First-principles data

Formula & Space group & System & Method & Remark & Result \\
\hline
zinc-blende GaAs & F-43m & B on Ga's site next to O on As's site, charge 0, spin 1/2, about C3v symmetry, nucleus: B with 3 As at 2.06 Å, part of the defect and with the most spin & PBEsol on HSE06 geometries & this charge is never the stable one & a_iso(¹¹B) 74.5 MHz; ¹¹B anisotropic hyperfine constant b (A∥ = a + 2b) 22.9 MHz; ¹¹B nuclear quadrupole coupling eQV_zz/h 0.70 MHz; net spin within the atom's Voronoi cell 0.438 electrons \\
β-SiC & - & (B_C + B_Si) complex, 3C polytype, charge +1, spin 1/2, about Cs symmetry, nucleus: B with 3 Si at 1.93 to 1.99 Å, part of the defect and with the most spin & DD-PBE0 on HSE06 geometries & probably depends on the cell's size & a_iso(¹¹B) 1.87 MHz; ¹¹B anisotropic hyperfine constant b (A∥ = a + 2b) 19.2 MHz; ¹¹B nuclear quadrupole coupling eQV_zz/h 5.05 MHz; net spin within the atom's Voronoi cell 0.246 electrons \\
cubic BN & F-43m & (Mg_B + Mg_B) complex, charge -1, spin 1/2, about C2v symmetry, nucleus: B with 4 N at 1.46 to 1.60 Å, 1.46 Å from the atom with the most spin, mean of 2 alike & PBEsol on HSE06 geometries & - & a_iso(¹¹B) -10.7 MHz; ¹¹B anisotropic hyperfine constant b (A∥ = a + 2b) 1.51 MHz; net spin within the atom's Voronoi cell 0.000 electrons \\
AlN & - & (B_Al + H_i) complex, charge 0, spin 1/2, about Cs symmetry, nucleus: B with 3 N at 1.60 Å and 2 Al at 2.45 to 2.46 Å, part of the defect and with the most spin & PBEsol on HSE06 geometries & this charge is never the stable one & a_iso(¹¹B) 99.0 MHz; ¹¹B anisotropic hyperfine constant b (A∥ = a + 2b) 32.6 MHz; ¹¹B nuclear quadrupole coupling eQV_zz/h -0.19 MHz; net spin within the atom's Voronoi cell 0.443 electrons \\
Si & - & (B_Si + Se_Si) complex, charge 0, spin 1/2, about Cs symmetry, nucleus: B with 3 Si at 2.07 Å and 1 Se at 2.38 Å, part of the defect, 4.1 Å from the atom with the most spin & HSE & probably depends on the cell's size; in a test radical the isotropic part was over 25% off the all-electron value & a_iso(¹¹B) 7.26 MHz; ¹¹B anisotropic hyperfine constant b (A∥ = a + 2b) 4.67 MHz \\